Simulation summary

crystal & symmetry & system & method & remark & result \\
\hline
InGaZnO$_4$ in a low-density amorphous state at 5.53 g/cm³ & - & O atom (neighbours Ga at 1.82 Å (which has 4 O), Ga at 1.86 Å (4 O), Zn at 2.02 Å (4 O); 2.41 Å from the defect) at an O vacancy (charge +2; the missing O was bonded to 3 Ga and 1 Zn; nearest metals Ga at 2.1 Å, Zn at 2.3 Å, Ga at 2.4 Å, Ga at 2.4 Å and Ga at 3.1 Å), 1 eV broadening, energies calibrated against the measured ZnO peak & r2SCAN with half a core hole & such values missed their lab check; a learned potential made the glass & E$_{onset}$ (O K-edge, σ = 0.25 Mb) 532.62 eV; center of gravity of the O K-edge absorption from 528 to 548 eV 538.92 eV; O K-edge absorption peak energy (single peak) 537.4 eV \\
amorphous ternary oxide containing indium and gallium in a mole ratio of 1 to 1 & - & In atom (with a share of the trapped electrons; neighbours O at 2.08, 2.23, 2.29 and 2.34 Å; nearest metal In at 2.87 Å; 2.04 Å from the defect) at an O vacancy holding one H (charge -1; as H on metal; the missing O was bonded to 4 In; nearest metals In at 2.0 Å, In at 2.1 Å, In at 2.3 Å, In at 2.4 Å and In at 3.8 Å) & HSE06 on r2SCAN geometries & such values missed their lab check, which had only other elements; a learned potential made the glass; it may ionize in a larger cell; metals trap two of the electrons, and in HSE06 such forms are almost never as stable as charge +1 & ¹¹⁵In quadrupolar coupling constant C_Q -404 MHz; EFG asymmetry parameter η 0.76 \\
SiH$_3$SiHSiH$_3$ on Co/Si-terminated CoSi(100) with 3.4 preadsorbed CH$_2$CHCH$_2$ per nm² & - & in-plane cell area 1.17 nm² & optB88-vdW//rev-vdW-DF2 & the same calculation in rev-vdW-DF2 missed its lab check on clean surfaces; the layer rearranges into a higher form than its reference, and a lower one may exist & formation energy ΔE$_f$ with respect to gaseous SiH$_4$ and H$_2$ -0.95 eV; ΔE$_{ads}$ relative to the clean surface (positive = weaker adsorption) 2.12 eV \\
β-Ga$_2$O$_3$ & C2/m, monoclinic & pair made of H at an interstitial site and Zr at the Ga position, ground-state configuration in each charge state & hybrid DFT (HSE06) & the pair may not be bound; not checked against measurements & lowest principal elastic dipole moment at charge +2 and E$_F$ = E$_v$ (positive sign: defect expands the lattice) 10.6 eV; second-largest principal value of the elastic dipole tensor P$_{ij}$ at q = +2 with the Fermi level at the valence band edge (positive sign for expansion) 14.5 eV; elastic dipole tensor, max. principal value (q = +2, E$_F$ at VBM, > 0 for expansion) 14.7 eV \\